{"compound": "Co1 Ho3 O6", "space_group": "#36", "method": "r2SCAN+U", "shear modulus G [GPa]": 59, "Young's modulus (Y) [GPa]": 156}
{"compound": "AsPO4", "space_group": "Pnma", "method": "r2SCAN+D4", "shear modulus G [GPa]": 26, "Young's modulus (Y) [GPa]": 64}
{"compound": "N2 Sc1 Ti1", "space_group": "#166", "method": "r²SCAN", "shear modulus G [GPa]": 193, "Young's modulus (Y) [GPa]": 462}
{"compound": "As4 Hg3 Sb2", "space_group": "#15", "method": "r2SCAN+rVV10", "shear modulus G [GPa]": 13, "Young's modulus (Y) [GPa]": 34}